Calculated properties

When MoTaNb2 [Fm-3m] is calculated with MS0, the density of states N(E) averaged over approximately E_F ± 0.2 eV is 1.060 states/eV per atom and the average v_F is 6.010 10⁵ m/s.